With PBE+D3(BJ), we obtain for the In_V defect (next to 3 Se and 3 Te) in S2 Se1 Te1 V2 (P3m1, trigonal) (In doping level: 8.33%) a density of states within about 0.4 eV of the Fermi energy of 0.580 states/eV per atom, a DOS spin polarization near EF of -4.09 %, a total spin magnetic moment of the cell of 9.988 μB and a largest local magnetic moment (spin contribution) of 1.237 μB.

With PBE, we obtain for a (101)-oriented surface of Au1 Pt1 (P4/mmm, tetragonal) (slab thickness = 3.7 Å) an electron work function of 5.05 eV.

With RPBE, we obtain for the (001) surface of SrZrO3 (Pnma) (5.8 Å film) (remark: doubtful: it includes the strain energy of another functional's geometry) a surface formation energy of 0.90 J/m2.

Calculations on the Ba_La defect in La2 O3 (C2/m, monoclinic) (biaxial ε∥ = -4.5% on (11-20), 16.7% Ba) with PBEsol yield a total spin magnetic moment of the cell of 1 μB and a largest local magnetic moment (spin contribution) of 0.481 μB.

With PBEsol, we obtain for the (110) surface of L10 TiGa (P4/mmm) (9.8 Å film) an average distance from each atom to its closest neighbor of 2.751 Å, a z_max − z_min of the slab's atomic positions of 7.958 Å and a separation of the closest pair of atoms of 2.724 Å.

With PET-OMAD-S (machine-learned potential), we obtain for LiAlS2 (R3m) a min. optical phonon freq. at Γ (imag. as negative) of 89.89 cm-1.

Calculations on Ba2 S3 (I41md, tetragonal) with WC (remark: doubtful: it includes the strain energy of another functional's geometry) yield an E_form of -1.71 eV per atom.

Calculations on a (001)-oriented surface of B1 Ti1 (Pnma, orthorhombic) (slab thickness = 4.5 Å) with PBE yield a density of states within about 0.2 eV of the Fermi energy of 0.994 states/eV per atom.